1. O-deficient site (V_O) with added N close to the a-Al2O3/a-InGa3Zn2O8 interface, 0.4 Å into the a-Al2O3 from interface 2: r²SCAN (remark: one site in one model; includes a wider rearrangement of the stack; the same calculation in HSE06 missed its lab check) transition level above valence band of amorphous InGa3Zn2O8 (+3/+2) 0.85 eV, transition level above valence band of amorphous InGa3Zn2O8 (+2/+1) 1.24 eV, transition level above valence band of amorphous InGa3Zn2O8 (+1/-1) 1.60 eV